crystal	symmetry	case	theory	remark	result
4H-SiC	P63mc	Be on C's site, 4H polytype, charge +3, spin 1/2, on the quasi-cubic site of C, about C1 symmetry, nucleus: C with 1 Be at 1.83 Å and 4 Si at 1.89 to 1.95 Å, 4.94 Å from the atom with the most spin	PBEsol on HSE06 geometries	-	A$_{iso}$(¹³C) 31.9 MHz; dipolar ¹³C hyperfine coupling constant T (A∥ = a$_{iso}$ + 2T) 6.02 MHz; integrated spin magnetization in the atom's Voronoi volume 0.065 electrons
(101) surface of α-cristobalite SiO$_2$ with 4.9 Q³ silanols per nm²	-	reaction O-SiH2(NHtBu)* + N2O → O-SiH(NHtBu)(OH)* + N2 (oxidant's insertion; following O-H* + SiH2(NHtBu)2 → O-SiH2(NHtBu)* + tBuNH2; the grafted Si is bonded to one O of the surface), computational cell spanning 1.63 nm^2	transition-state theory on HSE06-D3(BJ)//r2SCAN+rVV10	not checked against measurements; a lower path may exist	log10 of the rate constant (s⁻¹) for reaction from the adsorbed state at 300 °C -5.5; log10 of the rate constant (s⁻¹) for reaction from the adsorbed state at 400 °C -2.7
reaction of adsorbed H$_2$O with adsorbed I to give adsorbed HI and adsorbed OH on Mo(321) pre-covered with 6.3 I atoms per nm²	-	periodic surface cell of 1.11 square nanometres	harmonic transition-state theory on rev-vdW-DF2	this method missed its lab check on clean surfaces' barriers; an adsorbed state may be short-lived	log10 of the reverse rate coefficient in s⁻¹ per surface site at 300 °C, for unit coverages of the reacting species 5.6
Si transport along the Σ5 (001) twist grain boundary in fcc Ir	-	-	r²SCAN	this method missed its lab check	segregation energy relative to the most stable site in bulk Ir (negative = favourable) -0.76 eV
Si	-	substitutional tin atom paired with a substitutional tellurium atom, charge 0, atom: Sn with 3 Si at 2.51 to 2.52 Å and 1 Te at 2.85 Å, part of the defect	r2SCAN ΔSCF	such values missed their lab check, which had only other elements; one k-point can split like atoms by about 0.3 eV; less sure, as charge may have moved towards the hole	ΔE$_B$(Sn 3d) relative to Sn_Si (q = 0) 0.28 eV; Sn 3d XPS shift due to final-state effects (referenced to tin substituting for silicon in the 0 charge state) -0.28 eV
α-Al$_2$O$_3$	-	substitutional scandium impurity at the aluminum site, charge +1, spin 1/2, about C1 symmetry, nucleus: Al with 6 O at 1.84 to 1.97 Å, 1.92 Å from the atom with the most spin	HSE06	the sign means little, as η is near 1	²⁷Al quadrupolar coupling constant 2.69 MHz; η$_Q$ 0.96
the reaction Mo((CH3)3CN)(N(CH3)2)2* → Mo((CH3)3CN)(N(CH3)2)* + N(CH3)2* on Mo/N-terminated β-Mo2N(001)	-	-	harmonic transition-state theory on r2SCAN+rVV10//rev-vdW-DF2	the same calculation in rev-vdW-DF2 missed its lab check on barriers; the program warned about an electronic state; only an estimate, as no saddle converged	log10 of the rate constant of the forward reaction in s⁻¹ at 200 °C 7.8; log10 of the rate constant of the forward reaction in s⁻¹ at 300 °C 8.7; log10 of the rate constant of the forward reaction in s⁻¹ at 400 °C 9.3; log10 of the reverse rate coefficient in s⁻¹ per surface site at 300 °C, for unit coverages of the reacting species 8.2
H interstitial near the interface of SiO$_2$ on Si(001) at +1.5% biaxial strain	-	amorphous SiO$_2$ layer, 1.2 Å away from interface 1, bonded to 1 silicon when the charge is +1 and to 1 hydrogen when it is -1	HSE06	one site in one model; one charge is only metastable; includes a wider rearrangement of the stack; its rebonding leaves an atom further out short of a bond; the defect moves or rebonds away from this site; not converged with the cell's size; its depth differs with its charge; this method missed its lab check	thermodynamic charge-state transition energy (+1/-1) from the top of the silicon valence band 1.00 eV; (+1/-1) charge transition level below the CBM of Si -0.12 eV; thermodynamic transition level ε(+1/-1) relative to the valence band maximum of amorphous SiO$_2$ 4.59 eV; trap level (+1/-1) below E$_C$ of a-SiO$_2$ 2.88 eV